ordered Sn0.5Ge0.3Si0.2 (R3m, rhombohedral), point defect Al_Sn (next to 3 Ge and 1 Sn), 6.67% Al by PBEsol => density of states within about 0.4 eV of the Fermi level 0.142 states/eV per atom